Calculated properties

Formula & Space group & System & Theory & Remark & Result \\
\hline
AlCu & Pmmn & on the lattice of PtCu & r2SCAN meta-GGA & - & electronic density of states near the Fermi level (within about 0.2 eV) 0.243 states/eV per atom; ⟨v$_{F}$⟩ 9.059 10⁵ m/s; ħω_p (directional average) 6.796 eV; mean ρ$_{0}$ × λ over crystal directions 11.02 10⁻¹⁶ Ω m² \\
WC-type molybdenum phosphide & - & - & r2SCAN meta-GGA & - & electronic density of states near the Fermi level (within about 0.2 eV) 0.372 states/eV per atom; ⟨v$_{F}$⟩ 6.411 10⁵ m/s; ħω_p (directional average) 5.498 eV; intraband plasma energy for polarisation parallel to the basal plane 5.179 eV; Drude ħω_p (c-axis component) 6.085 eV; mean ρ$_{0}$ × λ over crystal directions 11.46 10⁻¹⁶ Ω m² \\
AgHgS & #63 & - & r2SCAN meta-GGA & doubtful: it relaxed to a cell whose proportions differ from the given one's by over 8% & electronic density of states near the Fermi level (within about 0.2 eV) 0.329 states/eV per atom \\
IrCuAl$_{4}$ & #97 & - & RPBE & - & electronic density of states near the Fermi level (within about 0.2 eV) 0.363 states/eV per atom \\
ordered Mo$_{0.5}$W$_{0.5}$C & #166 & - & WC & - & electronic density of states near the Fermi level (within about 0.2 eV) 0.575 states/eV per atom; ⟨v$_{F}$⟩ 6.180 10⁵ m/s \\
HfTa$_{2}$CN$_{2}$ & #156 & - & GGA-PBEsol & - & electronic density of states near the Fermi level (within about 0.2 eV) 0.363 states/eV per atom; Voigt–Reuss–Hill shear modulus 173.7 GPa; aggregate Young's modulus Y (VRH) 441.4 GPa; elastic stiffness constant C$_{11}$ 540.0 GPa; elastic stiffness constant C$_{12}$ 178.5 GPa; elastic stiffness constant C$_{13}$ 242.8 GPa \\
NiCu$_{3}$ & #47 & - & r2SCAN meta-GGA & - & electronic density of states near the Fermi level (within about 0.2 eV) 0.488 states/eV per atom; ⟨v$_{F}$⟩ 5.003 10⁵ m/s; ħω_p (directional average) 6.096 eV; mean ρ$_{0}$ × λ over crystal directions 8.297 10⁻¹⁶ Ω m² \\
tetragonal lanthanum dicarbide & - & under biaxial strain of -1% in the (001) plane & r2SCAN meta-GGA & - & electronic density of states near the Fermi level (within about 0.2 eV) 0.311 states/eV per atom; ⟨v$_{F}$⟩ 7.786 10⁵ m/s; ħω_p (directional average) 5.944 eV; intraband plasma energy for polarisation parallel to the basal plane 5.508 eV; Drude ħω_p (c-axis component) 6.731 eV; mean ρ$_{0}$ × λ over crystal directions 12.24 10⁻¹⁶ Ω m² \\
Ru$_{2}$Al$_{3}$ & #139 & lattice parameters set to W$_{2}$Al$_{3}$ values & LDA (VWN) & - & electronic density of states near the Fermi level (within about 0.2 eV) 0.305 states/eV per atom \\
Ti2InC & P63/mmc & at 5 GPa & GGA-PBEsol & - & electronic density of states near the Fermi level (within about 0.2 eV) 0.300 states/eV per atom \\
CuNi2Si & Fm-3m & on the lattice of LiNi2Si & GGA-PBEsol & - & electronic density of states near the Fermi level (within about 0.2 eV) 0.490 states/eV per atom; ⟨v$_{F}$⟩ 6.290 10⁵ m/s; maximum local spin moment 0.000 μB \\
TiAlN$_{2}$ & #129 & lattice parameters set to ScAlN$_{2}$ values & GGA-PBE & - & electronic density of states near the Fermi level (within about 0.2 eV) 0.249 states/eV per atom \\
TiMoN2 & P-6m2 & on the lattice of HfMoN2 & GGA-PBEsol & - & electronic density of states near the Fermi level (within about 0.2 eV) 0.677 states/eV per atom; ⟨v$_{F}$⟩ 2.387 10⁵ m/s; ħω_p (directional average) 3.518 eV; intraband plasma energy for polarisation parallel to the basal plane 3.721 eV; Drude ħω_p (c-axis component) 3.073 eV; mean ρ$_{0}$ × λ over crystal directions 10.05 10⁻¹⁶ Ω m² \\
NaAlSi & #129 & under biaxial strain of -1% in the (001) plane & GGA-PBEsol & - & electronic density of states near the Fermi level (within about 0.2 eV) 0.155 states/eV per atom; ħω_p (directional average) 1.861 eV; intraband plasma energy for polarisation parallel to the basal plane 2.259 eV; Drude ħω_p (c-axis component) 0.423 eV; mean ρ$_{0}$ × λ over crystal directions 61.03 10⁻¹⁶ Ω m²; ρλ figure of merit for basal-plane transport 42.66 10⁻¹⁶ Ω m² \\
AlNbRu$_{2}$ & #123 & - & r2SCAN meta-GGA & - & electronic density of states near the Fermi level (within about 0.2 eV) 0.268 states/eV per atom; ⟨v$_{F}$⟩ 4.791 10⁵ m/s; ħω_p (directional average) 3.965 eV; intraband plasma energy for polarisation parallel to the basal plane 4.441 eV; Drude ħω_p (c-axis component) 2.780 eV; mean ρ$_{0}$ × λ over crystal directions 20.36 10⁻¹⁶ Ω m² \\
ScPd2Sn & Fm-3m & on the lattice of YPd2Sn & revTPSS & - & electronic density of states near the Fermi level (within about 0.2 eV) 0.500 states/eV per atom; ⟨v$_{F}$⟩ 5.040 10⁵ m/s \\